Simulation summary

When the gas-phase reaction HfBr4 → HfBr3 + Br is calculated with a collision-limit estimate on CCSD(T)//PBE0-D3(BJ) with Lindemann falloff (remark: not checked against measurements), the log₁₀ k_ub (s⁻¹), upper bound at T = 300 °C and p(N₂) = 100 Pa is -22.6. We ran LAK on hexagonal CaCu₅ (space group No. 191) (geometry optimized at the r²SCAN level) and found that its Sharvin conductance per unit area through the (0001) plane is 0.920 ×10¹⁵ S/m², its Sharvin conductance per unit area through the (101̄0) plane is 0.654 ×10¹⁵ S/m², its Sharvin conductance per unit area through the (112̄0) plane is 0.675 ×10¹⁵ S/m² and its Sharvin conductance per unit area through the (101̄1) plane is 0.873 ×10¹⁵ S/m².